Calculated properties

Zr on the Hf sublattice at the (110) twin boundary of monoclinic HfO$_{2}$, Hf-site substitution at 1.8 Å from the boundary plane, charge 0, 1.15 nm² per solute atom by r2SCAN meta-GGA (remark: not checked against measurements) → energy of the segregated solute minus that of the solute on a substitutional site in bulk HfO$_{2}$ -0.02 eV